According to r²SCAN, interstitial copper in α-aluminum oxide (defect charge of +1) (remark: rough, as an atom is too loosely held to be harmonic) has a spring constant along the Cu–O axis for each of the 6 nearest O atoms of 4.8 eV/Å² and a spring constant along the Cu–Al axis for each of the 2 nearest Al atoms of 8.9 eV/Å².

At the HSE level, interstitial copper in magnesium oxide (MgO) (defect charge of +1) (remark: rough, as an atom is too loosely held to be harmonic) shows a spring constant along the Cu–O axis for each of the 4 nearest O atoms of 8.5 eV/Å² and a spring constant along the Cu–Mg axis for each of the 4 nearest Mg atoms of 9.3 eV/Å².